B3LYP+SOC run on MgB2Se2S2 (space group Cm) (remark: doubtful: it includes the strain energy of another functional's geometry) finished: energy of mixing from MgB2S4 and MgB2Se4 in the I4/m structure = 7.111 meV/atom
PET-OMAD-S (machine-learned potential) run on InScN2 (space group R-3m), (0001)-plane biaxial strain: -1.5% finished: energy relative to the unstrained cell = 7.194 meV/atom, mean in-plane stress, positive in tension = -6.666 GPa
SevenNet-0+D3(BJ) (machine-learned potential) run on Ga4PAsSb2 (space group Pmm2), uniaxial strain ε = -1.5% along [010] finished: energy relative to the unstrained cell = 0.924 meV/atom, uniaxial stress, positive in tension = -0.821 GPa
PET-OMAD-S (machine-learned potential) run on Mg2Sr3BaAs2P2 (space group Cm) finished: bulk modulus = 41 GPa
DFT (PBEsol) run on SrBa2SO6 (space group Fm-3m) (remark: without LO-TO splitting) finished: highest zone-center phonon = 744 cm-1
PBEsol+SOC run on RhAuAg4 (space group Pmmm) finished: density of states within about 0.2 eV of the Fermi level = 0.641 states/eV per atom, largest spin moment on one atom = 0.307 μB, largest orbital moment on one atom, in size = 0.086 μB
DFT (PBEsol) run on Fe3CoNi2Zn2N2 (space group Fmmm) finished: magnetic moment = 0.61 μB/atom
PET-OMAD-S (machine-learned potential) run on InSc4N5 (space group Immm) finished: formation energy = -1.62 eV/atom